Calculated properties

Li4Ga (space group R-3m) | r²SCAN | mean Bader basin volume V_Bader of Li: 4.1 Å3 | mean Bader basin volume V_Bader of Ga: 65.8 Å3
TaPd2Au2 (space group C2/m) | r²SCAN | mean Bader basin volume V_Bader of Ta: 13.0 Å3 | mean Bader basin volume V_Bader of Pd: 15.8 Å3 | mean Bader basin volume V_Bader of Au: 17.9 Å3
YCo4 (space group No. 139) | r²SCAN | mean Bader basin volume V_Bader of Y: 14.5 Å3 | mean Bader basin volume V_Bader of Co: 14.9 Å3
ReGaGe (space group No. 107) | r²SCAN | mean Bader basin volume V_Bader of Re: 17.6 Å3 | mean Bader basin volume V_Bader of Ga: 11.8 Å3 | mean Bader basin volume V_Bader of Ge: 13.8 Å3
CoIr5 (space group No. 12) | r²SCAN | mean Bader basin volume V_Bader of Co: 9.7 Å3 | mean Bader basin volume V_Bader of Ir: 14.6 Å3
C10H8BiCl3N2 (space group No. 2) | r2SCAN+rVV10 | mean Bader basin volume V_Bader of N: 14.4 Å3 | mean Bader basin volume V_Bader of H: 6.0 Å3 | mean Bader basin volume V_Bader of Bi: 20.6 Å3 | mean Bader basin volume V_Bader of C: 10.6 Å3 | mean Bader basin volume V_Bader of Cl: 33.4 Å3
PdPt3Si4 (space group No. 6) | r²SCAN | mean Bader basin volume V_Bader of Pd: 16.5 Å3 | mean Bader basin volume V_Bader of Pt: 19.8 Å3 | mean Bader basin volume V_Bader of Si: 11.0 Å3
PbMoP2O8 (space group No. 15) | r2SCAN+U | mean Bader basin volume V_Bader of Pb: 23.2 Å3 | mean Bader basin volume V_Bader of Mo: 10.8 Å3 | mean Bader basin volume V_Bader of P: 2.8 Å3 | mean Bader basin volume V_Bader of O: 15.4 Å3
BaMg2Ga4Al (space group R-3m) | r²SCAN | mean Bader basin volume V_Bader of Ba: 30.2 Å3 | mean Bader basin volume V_Bader of Mg: 8.2 Å3 | mean Bader basin volume V_Bader of Ga: 29.7 Å3 | mean Bader basin volume V_Bader of Al: 15.5 Å3
ordered Mg7In0.5Al0.5 (space group No. 123) | r²SCAN | mean Bader basin volume V_Bader of Mg: 17.1 Å3 | mean Bader basin volume V_Bader of In: 55.4 Å3 | mean Bader basin volume V_Bader of Al: 58.4 Å3
Pa3Be2Si4 (space group No. 12) | r²SCAN | mean Bader basin volume V_Bader of Pa: 21.6 Å3 | mean Bader basin volume V_Bader of Be: 4.5 Å3 | mean Bader basin volume V_Bader of Si: 21.1 Å3
Pd2PtTe2 (space group No. 72) | r²SCAN | mean Bader basin volume V_Bader of Pd: 18.1 Å3 | mean Bader basin volume V_Bader of Pt: 18.9 Å3 | mean Bader basin volume V_Bader of Te: 22.7 Å3
La2Pt4CuSn3 (space group No. 115) | r²SCAN | mean Bader basin volume V_Bader of La: 22.5 Å3 | mean Bader basin volume V_Bader of Pt: 25.1 Å3 | mean Bader basin volume V_Bader of Cu: 14.5 Å3 | mean Bader basin volume V_Bader of Sn: 19.2 Å3
Sn4SbSeS2 (space group No. 10) | r2SCAN+rVV10 | mean Bader basin volume V_Bader of Sn: 22.9 Å3 | mean Bader basin volume V_Bader of Sb: 32.0 Å3 | mean Bader basin volume V_Bader of Se: 29.4 Å3 | mean Bader basin volume V_Bader of S: 26.0 Å3
Ca6Cu2Si7 (space group No. 12) | r²SCAN | mean Bader basin volume V_Bader of Ca: 14.3 Å3 | mean Bader basin volume V_Bader of Cu: 15.7 Å3 | mean Bader basin volume V_Bader of Si: 28.1 Å3
Pb3FeF9·H2O (space group No. 2) | r2SCAN+U | mean Bader basin volume V_Bader of Pb: 20.4 Å3 | mean Bader basin volume V_Bader of Fe: 7.2 Å3 | mean Bader basin volume V_Bader of O: 16.4 Å3 | mean Bader basin volume V_Bader of H: 1.8 Å3 | mean Bader basin volume V_Bader of F: 14.0 Å3
CrRh2Cu (space group P4/mmm) | r²SCAN | mean Bader basin volume V_Bader of Cr: 9.8 Å3 | mean Bader basin volume V_Bader of Rh: 15.8 Å3 | mean Bader basin volume V_Bader of Cu: 11.0 Å3
CaPu2Se4 (space group No. 122) | r²SCAN | mean Bader basin volume V_Bader of Ca: 13.7 Å3 | mean Bader basin volume V_Bader of Pu: 20.9 Å3 | mean Bader basin volume V_Bader of Se: 29.6 Å3
WMo5 (space group No. 65) | r²SCAN | mean Bader basin volume V_Bader of W: 16.8 Å3 | mean Bader basin volume V_Bader of Mo: 15.5 Å3
Ba6RhN2I3 (space group C2/m) | r2SCAN+rVV10 | mean Bader basin volume V_Bader of Ba: 28.4 Å3 | mean Bader basin volume V_Bader of Rh: 36.1 Å3 | mean Bader basin volume V_Bader of N: 22.2 Å3 | mean Bader basin volume V_Bader of I: 47.9 Å3
Sr3Co2Ge7 (space group No. 65) | r²SCAN | mean Bader basin volume V_Bader of Sr: 17.6 Å3 | mean Bader basin volume V_Bader of Co: 15.2 Å3 | mean Bader basin volume V_Bader of Ge: 23.1 Å3
Ru2PdZn9 (space group No. 123) | r²SCAN | mean Bader basin volume V_Bader of Ru: 17.2 Å3 | mean Bader basin volume V_Bader of Pd: 17.3 Å3 | mean Bader basin volume V_Bader of Zn: 12.3 Å3
VNi15In4 (space group No. 123) | r²SCAN | mean Bader basin volume V_Bader of V: 9.2 Å3 | mean Bader basin volume V_Bader of Ni: 12.0 Å3 | mean Bader basin volume V_Bader of In: 14.0 Å3
Y6Si2BiTe3 (space group No. 12) | r2SCAN+rVV10 | mean Bader basin volume V_Bader of Y: 16.8 Å3 | mean Bader basin volume V_Bader of Si: 36.3 Å3 | mean Bader basin volume V_Bader of Bi: 41.5 Å3 | mean Bader basin volume V_Bader of Te: 41.4 Å3
Hf2Ni3CuIn2 (space group No. 156) | r²SCAN | mean Bader basin volume V_Bader of Hf: 14.4 Å3 | mean Bader basin volume V_Bader of Ni: 15.4 Å3 | mean Bader basin volume V_Bader of Cu: 15.1 Å3 | mean Bader basin volume V_Bader of In: 18.3 Å3
Rb2TcBr6 (space group No. 225) | r2SCAN+rVV10 | mean Bader basin volume V_Bader of Rb: 28.0 Å3 | mean Bader basin volume V_Bader of Tc: 13.7 Å3 | mean Bader basin volume V_Bader of Br: 35.3 Å3
Sr3Sb4S9 (space group No. 33) | r2SCAN+rVV10 | mean Bader basin volume V_Bader of Sr: 18.5 Å3 | mean Bader basin volume V_Bader of Sb: 21.9 Å3 | mean Bader basin volume V_Bader of S: 28.6 Å3
Sc8CN3S3 (space group No. 166) | r²SCAN | mean Bader basin volume V_Bader of Sc: 11.3 Å3 | mean Bader basin volume V_Bader of C: 17.0 Å3 | mean Bader basin volume V_Bader of N: 16.1 Å3 | mean Bader basin volume V_Bader of S: 23.4 Å3
C16H12BrFO2S (space group No. 2) | r2SCAN+rVV10 | mean Bader basin volume V_Bader of C: 10.3 Å3 | mean Bader basin volume V_Bader of H: 6.6 Å3 | mean Bader basin volume V_Bader of O: 16.4 Å3 | mean Bader basin volume V_Bader of S: 15.6 Å3 | mean Bader basin volume V_Bader of Br: 36.6 Å3 | mean Bader basin volume V_Bader of F: 16.5 Å3
Rb2TcI5Br (space group I4mm) | r2SCAN+rVV10 | mean Bader basin volume V_Bader of Rb: 30.2 Å3 | mean Bader basin volume V_Bader of Tc: 15.5 Å3 | mean Bader basin volume V_Bader of I: 46.0 Å3 | mean Bader basin volume V_Bader of Br: 39.0 Å3
TaCu3Zn2 (space group No. 123) | r²SCAN | mean Bader basin volume V_Bader of Ta: 15.2 Å3 | mean Bader basin volume V_Bader of Cu: 13.2 Å3 | mean Bader basin volume V_Bader of Zn: 12.3 Å3
La4PdSe3 (space group No. 13) | r2SCAN+rVV10 | mean Bader basin volume V_Bader of La: 23.4 Å3 | mean Bader basin volume V_Bader of Pd: 33.9 Å3 | mean Bader basin volume V_Bader of Se: 32.7 Å3